Within DLPNO-CCSD(T)/CBS//B3LYP-D4 plus ωB97M-V/SMD solvation, the aqueous-phase reaction between Si(NH2)3(NHSiH3) and H2O2 forming SiH3(NH2) and Si(NH2)3(OOH) (undissociated solutes at 1 mol L⁻¹ in pure water, no explicit solvent molecules) (remark: checked against only a few measurements) is found to have a reaction Gibbs energy ΔrG at 25 °C of -24.3 kJ/mol.

The reaction H(g) + Cl* → HCl(g) (abstraction by a radical) at a surface Si atom on chlorine-terminated Si(001)-2×1 surface with one germanium atom just beneath the reaction site (slab model with a 2.36 nm² lateral cell) was studied in HSE06-D3(BJ)//r2SCAN+rVV10 (remark: not checked against measurements), where its adsorption energy before reaction (negative if bound) equals -0.02 eV, its E_rxn (separated products vs. separated reactants) equals -0.31 eV, its E(adsorbed products) − E(separated reactants), before desorption equals -0.55 eV and its desorption energy of the gas-phase product equals 0.24 eV.

A Si vacancy defect (VSi) in zircon (ZrSiO4) (charge -3, spin 1/2, about Cs symmetry, nucleus: O with 2 Zr at 1.91 to 1.98 Å, 2.62 Å from the atom with the most spin) was studied in hybrid DFT (HSE06) (remark: this charge is never the stable one), where its p contribution to the site's PAW-sphere spin magnetisation equals 0.013 electrons.

The ligand transfer F* + Al(CH3)3 → CH3* + AlF(CH3)2, which hands CH3 to a top Ga atom (originally bonded to 5 F) on GaF3(01-12), fivefold site (periodic surface cell, 2.01 nm² in area) was studied in r2SCAN+rVV10 (remark: not checked against measurements; a ligand has nearly transferred in the adsorbed state), where its adsorption energy before reaction (negative if bound) equals -2.54 eV.

Within r2SCAN+rVV10, the reaction MoCl5 → MoCl5* (between the inhibitors) at a full inhibitor layer of aniline (bound by aniline + OH* → C6H6N* + H2O; 3.6 per nm²) on wurtzite CoO(0001) with 5.7 bridging OH per nm² (a model of native cobalt oxide) (1.40 nm² of surface per supercell) (remark: not checked against measurements; its electronic state is in doubt; the top may be a constrained point on the way into the layer) is found to have a transition-state energy relative to the separated reactants of -1.36 eV.

Within LAK on r2SCAN geometries, an O atom (bonded to 2 In and 1 Zn; 2.73 Å from the defect) at interstitial H (charge +1; as a hydroxyl; nearest metals In at 2.4 Å, Zn at 2.5 Å, In at 2.6 Å, Zn at 2.9 Å and In at 3.2 Å) in a-In-Zn-O (cation ratio In:Zn = 5:1) (remark: such values missed their lab check; a learned potential made the glass; the sign means little, as η is near 1) is found to have a C_Q(¹⁷O) of -4.31 MHz.

Within DFT (r2SCAN), one carbon atom per cell adsorbed on CsCl-type OsAl(110) (A = 102 Å² per surface cell) (remark: the bare face reconstructs in this cell) is found to have a mean Al–C bond distance across the interface between added atoms and substrate of 2.16 Å and a mean Os–C bond distance across the interface between added atoms and substrate of 1.91 Å.

Within rev-vdW-DF2, SiC/RuAl(100) (Al-terminated) is found to have a q_ads (Bader) of -2.34 e, a ΔWF on adsorption, 1.07 nm² per adsorbate of 0.46 eV and a highest adsorbate normal-mode frequency (harmonic approximation) of 793 1/cm.

Within ωB97M-V//ωB97X-D3(BJ), the gas-phase dissociation SnCpCl3⁺ → SnCpCl2 + Cl⁺ (remark: not checked against measurements) is found to have an E_diss at 0 K of 8.12 eV.

Within vdW-DF2, HF adsorbed on Ru(0001), with a quarter layer of O in hcp hollows (2×2) (coverage 0.99 per nm², intact) (remark: not checked against measurements) is found to have an adsorption energy, negative when adsorption is favourable of -0.34 eV.

A Ga atom (bonded to 4 O; 3.65 Å from the defect) at an O vacancy (charge +2; the missing O was bonded to 1 In, 1 Ga and 2 Zn; nearest metals Ga at 1.9 Å, In at 2.4 Å, Zn at 2.4 Å, Zn at 2.9 Å and Zn at 3.0 Å) in a-InGaZnO (In:Ga:Zn = 3:1:2) was studied in DFT (r2SCAN) (remark: such values missed their lab check; a learned potential made the glass; includes a lasting rearrangement of the glass; the sign means little, as η is near 1), where its quadrupole interaction constant C_Q of the ⁷¹Ga nucleus equals 29.2 MHz and its electric field gradient asymmetry parameter equals 0.92.

SiH2(ads) → SiH(ads) + H(ads) on the Rh(111) surface was studied in r2SCAN+rVV10//rev-vdW-DF2 (remark: not checked against measurements; a bond is so stretched that an adsorbate may be little more than its pieces; the slab's lower magnetic state isn't used), where its reaction energy with each species adsorbed separately equals -0.63 eV.

Within transition-state theory on optB88-vdW//r2SCAN+rVV10, the reaction MoO2Cl2 → MoO2Cl* + Cl* on bare (110) face of molybdenum (cell footprint 1.12 nm², gas pressure set to 10 Pa) (remark: r2SCAN+rVV10 missed its lab check on sticking probabilities; an upper limit; no saddle was found) is found to have a log10 of the probability of reaction per gas-surface collision at 250 °C of 0.0.

gas-phase negative ion formation via e⁻ + TiCl2(NH2)2 → TiCl(NH2)2⁻ + Cl was studied in ωB97M-V//ωB97X-D3(BJ) (remark: not checked against measurements; unsure, as CCSD(T) disagrees; a ground state's spin is unsure), where its thermochemical reaction threshold ΔE(0 K) equals 3.51 eV.

Within DFT (r2SCAN), one H sitting in an O vacancy of amorphous Ga-Zn oxide having Ga:Zn = 1:1 (charge state 0, H bonded to two Ga atoms (1.63 and 2.03 Å), closest O 2.85 Å away from H) (remark: a learned potential made the glass) is found to have a Bader net charge on hydrogen of -0.39 e.

Within harmonic transition-state theory on RPBE//rev-vdW-DF2, the reaction Al(CH3)(Cp)* → Al(Cp)* + CH3* on Al/Rh-terminated RhAl(110) is found to have a lg(k_fwd/s⁻¹) at 200 °C of 5.6, a lg(k_fwd/s⁻¹) at 300 °C of 7.0, a lg(k_fwd/s⁻¹) at 400 °C of 8.1 and a log10 of the reverse rate coefficient in s⁻¹ per surface site at 300 °C, for unit coverages of the reacting species of 4.3.

Within hybrid DFT (HSE06), the self-trapped-hole peroxide state (q = +2) in a-In-Ga-Zn-O with In:Ga:Zn = 4:1:1 (Fermi level at the conduction band minimum, against the perfect film) (remark: a learned potential made the glass; not checked against measurements, and a related check on crystals missed) is found to have a standard deviation over sites at the top of the valence band of the formation energy (charge +2) of 0.16 eV.

Within transition-state theory on r2SCAN+rVV10, the reaction O-H* + O-Hf(NMe2)3* → (O)2Hf(NMe2)2* + HNMe2 (later ligand exchange; following O-H* + Hf(NMe2)4 → O-Hf(NMe2)3* + HNMe2; the grafted Hf is bonded to two O and one OH of the surface) on monoclinic HfO2(001) with a bridging hydroxyl coverage of 7.6 OH/nm² (slab model with a 1.06 nm² lateral cell) (remark: this method missed its lab check on barriers) is found to have a common logarithm of the reaction rate constant over the barrier (s⁻¹) at T = 100 °C of 8.3, a common logarithm of the reaction rate constant over the barrier (s⁻¹) at T = 200 °C of 9.3, a common logarithm of the reaction rate constant over the barrier (s⁻¹) at T = 300 °C of 10.0 and a common logarithm of the reaction rate constant over the barrier (s⁻¹) at T = 400 °C of 10.5.

Within r2SCAN ΔSCF on r2SCAN+rVV10 geometries, a surface O atom (bonded to Si; accepting an H bond from N, accepting an H bond from O; 0.4 Å below the adsorbate-free surface's top heavy atom) beside reacted HNEtMe (turned into C3H10N (with H from the slab, with no bond to the surface)) on amorphous SiO2 with a surface OH density of 4.1 nm⁻² (0.69 nm⁻² coverage) (remark: its lab check passed, but had no case like this; one small patch, and a learned potential made the glass; the surface is metastable, as it has a lower form; other products may be lower) is found to have a binding energy Eb of the oxygen 1s level with respect to the vacuum level of the surface without adsorbates (calibrated to one measured line) of 535.94 eV, an O 1s core-level shift with respect to the substrate line of -2.26 eV, an initial-state contribution to the O 1s core-level shift relative to the substrate peak of -1.95 eV and a final-state relaxation term in BE(O 1s) − BE(substrate O 1s) of -0.31 eV.

An H atom (no metal; nearest O at 2.39 and 2.41 Å; H at 0.748 Å) at an O vacancy holding two H (charge +1; as H2; the missing O was bonded to 1 In, 2 Ga and 1 Zn; nearest metals Ga at 2.1 Å, Ga at 2.3 Å, In at 2.4 Å, Zn at 2.8 Å and Ga at 3.4 Å) in amorphous In-Ga-Zn oxide (In:Ga:Zn = 2:3:1) was studied in HSE06 on r2SCAN geometries (remark: not checked against measurements; a learned potential made the glass; this form is never the stable one in HSE06), where its ¹H a_iso equals 12.5 MHz, its smallest-magnitude eigenvalue of the ¹H hyperfine matrix equals 9.0 MHz, its intermediate-magnitude principal value of the ¹H hyperfine tensor equals 11.6 MHz and its principal value of A(¹H) with the largest magnitude equals 16.8 MHz.

the gas-phase reaction GeH3(SiH3) → GeH2(SiH3) + H was studied in a collision-limit estimate on ωB97M-V//PBE0-D3(BJ) (remark: not checked against measurements), where its log10 of an upper bound on the high-pressure rate constant in s⁻¹ at 200 °C equals -20.2, its log10 of an upper bound on the high-pressure rate constant in s⁻¹ at 300 °C equals -13.7 and its log10 of an upper bound on the high-pressure rate constant in s⁻¹ at 400 °C equals -9.0.

the reaction Ta(CH3)3Cl2(g) + 9/4 SiH3CH3(g) → TaSi2(s) + 1/4 SiCl2(g) + 21/4 CH4(g) + 3/2 HCl(g) was studied in ωB97M(2) with measured sublimation enthalpies and rev-vdW-DF2's formation energy of the solid (remark: the same calculation in ωB97M-V missed its lab check), where its ΔH(298 K) of reaction equals -3.02 eV.

Within scalar-relativistic MP2, a free pair of neutral silver and cesium atoms (lowest-energy state found, zero impact parameter, as a function of c.m. collision energy) (remark: not checked against measurements) is found to have a minimum approach distance at an energy of 1000 eV of 0.731 Å and a minimum approach distance at an energy of 3000 eV of 0.527 Å.

Within ωB97M-V//ωB97X-D3(BJ), gaseous SnF4(NMe3) (name: tetrafluoro(trimethylamine)tin) is found to have a N 2p component of the MO emptied upon vertical ionization of 48 %, a H 1s component of the MO emptied upon vertical ionization of 18 %, a F 2p component of the MO emptied upon vertical ionization of 16 %, a C 2p component of the MO emptied upon vertical ionization of 10 % and an rms radius of the hole orbital for vertical ionization of 1.9 Å.